r2SCAN meta-GGA predicts that the (20-21) surface of Y2CSe (P63/mmc) has a γ_surf of 1.2 J m⁻².
r2SCAN meta-GGA predicts that a (001)-oriented Be₁₁Al₂Si₁₁P₂₄ surface (P1, triclinic) has a γ_surf of 1.1 J m⁻².
r2SCAN meta-GGA gives the (10-11) surface of V2SiC (P63/mmc) a γ_surf of 2.3 J m⁻².
r2SCAN meta-GGA predicts that a (101̄0)-oriented B₆O₃N₄ surface (P31m, trigonal) has a γ_surf of 2.6 J m⁻².
r2SCAN+rVV10 predicts that a (213̄0)-oriented Cd₆Te₅S surface (P31m, trigonal) has a γ_surf of 0.4 J m⁻².
r2SCAN meta-GGA gives a (101̄0)-oriented V₂W surface (P3̄m1, trigonal) a γ_surf of 3.1 J m⁻².
r2SCAN meta-GGA predicts that a (103)-oriented PaCo₂Si₂ surface (I4/mmm, tetragonal) has a γ_surf of 1.9 J m⁻².
r2SCAN meta-GGA predicts that a (001)-oriented Lu₅CdSc₅SiO₁₈ surface (Pc, monoclinic) (remark: may be polar) has a γ_surf of 1.1 J m⁻².
r2SCAN+rVV10 gives a (010)-oriented Rb₂AgVSe₄ surface (Fddd, orthorhombic) (remark: perhaps lowered by a distortion) a γ_surf of 0.2 J m⁻².
r2SCAN meta-GGA predicts that a (401̄)-oriented Pd₅Sb₃ surface (C2/c, monoclinic) (remark: perhaps lowered by a distortion) has a γ_surf of 0.7 J m⁻².
r2SCAN+rVV10 gives a (101̄1)-oriented Mg₄ON₂ surface (R3m, rhombohedral) (remark: may be polar) a γ_surf of 1.4 J m⁻².
r2SCAN meta-GGA gives the (130) surface of Zr4ON3 (Cmmm) a γ_surf of 1.9 J m⁻².
r2SCAN meta-GGA predicts that the (201) surface of TcGe (P213) has a γ_surf of 2.0 J m⁻².
r2SCAN+rVV10 gives the (-111) surface of C12As4N12BrF31 (P1) a γ_surf of 0.2 J m⁻².
r2SCAN meta-GGA gives a (010)-oriented SrNd₃Os₄Si₁₂ surface (Imm2, orthorhombic) a γ_surf of 1.5 J m⁻².
r2SCAN meta-GGA predicts that a (130)-oriented Sc₂Zr₇N₁₀ surface (Cmcm, orthorhombic) has a γ_surf of 1.6 J m⁻².